{"compound": "an O vacancy with added N near the interface of orthorhombic Hf0.5Zr0.5O2(100) on amorphous SiO2", "system": "0.3 Å into the orthorhombic Hf0.5Zr0.5O2 from interface 1", "method": "TASK", "remark": "one site in one model; a metastable level in HSE06; the passivant doesn't stay bonded at the defect; includes a wider rearrangement of the stack; its depth differs with its charge; the same calculation in HSE06 missed its lab check", "ε(+5/+4) above the valence band of orthorhombic-phase Hf₀.₅Zr₀.₅O₂ [eV]": 1.50}
{"compound": "Al3 Pd2", "space_group": "P3̄m1, trigonal", "system": "unsupported Ø 0.64 nm nanowire with [101̄0] axial orientation, made, 15 atoms per unit cell, composition Al₉Pd₆", "method": "r²SCAN", "N_broken/N_bulk for bonds no longer than 3.08 Å in the ideal cut [%]": 35, "fraction of undercoordinated atoms in the ideal bulk-cut structure [%]": 93}
{"compound": "amorphous mixed oxide of indium, gallium and zinc in the atomic proportions 1:2:1", "system": "Zn atom (neighbours O at 1.94, 1.95, 2.02 and 2.05 Å; nearest metal Ga at 2.97 Å; 2.21 Å from the defect) at interstitial H (charge +1; as a hydroxyl; nearest metals Zn at 2.2 Å, Zn at 2.6 Å, Ga at 2.7 Å, Ga at 2.8 Å and In at 2.9 Å)", "method": "HSE06 ΔSCF on r2SCAN geometries", "remark": "not checked against measurements; a learned potential made the glass; without the cell's charged background, about 0.2 eV higher per unit of positive charge", "Zn 2p chemical shift in binding energy, referenced to the average of all Zn sites in the defect-free film [eV]": -0.05}
{"compound": "aqueous-phase Si–H bond scission in SiH₃-H by water (aided by H₃PO₄)", "system": "direct mechanism with no adduct intermediate, 3 additional explicit waters, etchant concentration 1 mol/L", "method": "r2SCAN-D4/SMD//B3LYP-D4", "remark": "this method missed its lab check; the change with temperature is unreliable", "log10 of the per-bond transition state theory rate in s⁻¹ at 80 °C in 1 M etchant": -4.6, "log10 of the per-bond transition state theory rate in s⁻¹ at 160 °C in 1 M etchant": -2.8}
{"compound": "SiCl₃I/MoSi₂(110) (tetragonal phase, Mo/Si-terminated)", "method": "RPBE//rev-vdW-DF2", "remark": "the same calculation in rev-vdW-DF2 missed its lab check", "adsorption energy E_ads (negative = bound) [eV]": -0.76, "ΔE_form (ref. HCl(g), SiH₄(g), HI(g), H₂(g)) [eV]": -3.37}
{"compound": "TiB2", "space_group": "P6/mmm", "system": "N trapped at a vacancy of B", "method": "PBEsol on rescaled r2SCAN geometries", "remark": "not checked against measurements", "log₁₀(N_vac/N_host) for a trapped N fraction of 0.5 at T = 100 °C": -70.7, "log₁₀(N_vac/N_host) for a trapped N fraction of 0.5 at T = 400 °C": -39.4, "log₁₀(N_vac/N_host) for a trapped N fraction of 0.5 at T = 800 °C": -24.7}
{"compound": "wurtzite GaN", "space_group": "P63mc", "system": "Sn on Ga's site next to interstitial H, net spin 1 μB at charge +1 and 0 μB at charge 0, in a metastable form at charge +1", "method": "HSE06 + one-dimensional multiphonon theory", "remark": "one charge is never the lowest (negative U); such values missed their lab check badly, and real capture can be far faster", "direct multiphonon hole capture cross-section at 300 K, charge state 0 [cm²]": 4.1e-16, "direct multiphonon hole capture cross-section at 150 K, charge state 0 [cm²]": 4.8e-16, "direct multiphonon hole capture cross-section at 450 K, charge state 0 [cm²]": 4e-16, "direct multiphonon rate coefficient for hole capture at T = 300 K into the defect with initial charge q = 0 [cm³/s]": 4.1e-09, "apparent activation energy Eσ for hole capture at charge 0, from the cross-section near 300 K [eV]": 0.00}
{"compound": "amorphous Si2N2O with 1.7 NH2, 3.4 OH and 3.4 NH per nm²", "system": "etch step (*O)SiF3 + H2O(g) → *OH + SiF3(OH)(g) (H2O breaking the last Si-O back bond; once the site has reacted with 2 HF; the site also has a dative bond to *NH2), at the Si that starts bonded to F at 1.64, F at 1.64, F at 1.67, N at 1.74 and O at 1.77 Å, whose 1.77 Å bond breaks, 1.18 nm² cell", "method": "r2SCAN+rVV10", "remark": "its edge-sharing tetrahedra may be unusually reactive; one patch of a glass that a learned potential made; one site of one small amorphous model; other bonds change too; the reference surface relaxed to a lower form; the surface is metastable, as it has a lower form", "slab HOMO energy vs. vacuum after reaction, with any gas-phase product removed [eV]": -5.04, "E_LUMO − E_vac of the slab (after the step, any gaseous product desorbed) [eV]": -0.76, "outward surface dipole change per cell from before to after the step, with any gas-phase product removed [e Å]": 0.54}
{"compound": "a-Ga-Zn-O (cation ratio Ga:Zn = 5:1)", "system": "Ga atom (with a share of the trapped electrons; neighbours O at 1.94, 1.96 and 1.98 Å; nearest metal Ga at 2.87 Å; 1.65 Å from the defect) at an O vacancy (charge 0; the missing O was bonded to 3 Ga; nearest metals Ga at 1.6 Å, Ga at 1.7 Å, Ga at 2.1 Å, Zn at 2.8 Å and Ga at 3.0 Å)", "method": "r2SCAN ΔSCF", "remark": "not checked against measurements; a learned potential made the glass", "Ga 2p chemical shift in binding energy, referenced to the average of all Ga sites in the defect-free film [eV]": -0.78}
{"compound": "As in place of one Si atom 5.3 Å below the Si-terminated ZrSi2(021) surface", "system": "axes c < a < b", "method": "BEEF-vdW on rescaled rev-vdW-DF2 geometries", "remark": "the same calculation in rev-vdW-DF2 missed its lab check on pure metals", "formation energy of substitutional As at the Si site relative to AsH₃(g) − 3/2 H₂(g) and Si(s) [eV]": -0.79}
{"compound": "monoclinic ZrO₂", "space_group": "P2₁/c, monoclinic", "system": "substitutional Ni impurity at the Zr site, charge +1, spin 1/2, about C1 symmetry, nucleus: Ni with 6 O at 1.84 to 2.05 Å, part of the defect, 1.93 Å from the atom with the most spin", "method": "PBEsol on HSE06 geometries", "remark": "transition-metal guests' couplings missed their lab check; a lower, rearranged state exists; much of the isotropic part may be the PAW potential's error; the orbital term is left out, and may be large", "isotropic ⁶¹Ni hyperfine interaction [MHz]": 14.1}
{"compound": "clean AlN(101̄0) slab", "system": "surface Al atom (bonded to 4 N, and to Zr of the adsorbate; 1.0 Å below the adsorbate-free surface's top heavy atom) beside reacted ZrCp(NMe2)3 (split into C9H17N2Zr (on Al and N) and C2H6N (on Al)), at a coverage of 0.59/nm²", "method": "HSE06 ΔSCF on r2SCAN+rVV10 geometries", "remark": "its lab check passed, but had no case like this; other products may be lower", "Al 2p3/2 binding energy shift relative to the substrate peak [eV]": 0.20}